Computed values

Within r2SCAN meta-GGA, the Gaᵢ[0] defect in Hf₁₀Ga₆C in P3̄1m (34-atom cell) is found to have a density of states within about 0.4 eV of the Fermi level of 0.625 states/eV per atom.
Within DFT (PBEsol), the Vac_C[0] defect in Ir₂Ni₄In₂C in P4/mmm (36-atom cell) (remark: doubtful: the average over energy may be far from the value at the Fermi level itself, and can even change the other way) is found to have a density of states within about 0.4 eV of the Fermi level of 0.798 states/eV per atom.
A neutral Ir vacancy (12-fold site) in Y2HfIr3 in P4/mmm (24-atom cell) was studied in vdW-DF-cx, where its density of states within about 0.4 eV of the Fermi level equals 0.585 states/eV per atom.
Within rev-vdW-DF2, Sn substituting for Ti (14-fold site) in Ti6In2N in P4/mmm (16.7% Sn) is found to have a density of states within about 0.4 eV of the Fermi level of 1.127 states/eV per atom.